| crystal | symmetry | system | method | result | observed |
|---|---|---|---|---|---|
| KZnB3O6 | P-1 | Bi substituting for Zn, 1 in 4 | HSE06 | computed max. energy gap near E_F 2.576 eV; computed ε(lowest unoccupied) − ε(highest occupied) 2.044 eV; M_tot per cell 1 μB | - |
| AgZn2InS4 | I-42m | Cu substituting for Zn, 1 in 10 | r2SCAN | computed max. energy gap near E_F 1.246 eV; computed ε(lowest unoccupied) − ε(highest occupied) 0.000 eV | undoped Ag0.5In0.5ZnS2 (alloy): optical gap = 1.95 eV (solid solution of ZnS and AgInS2) |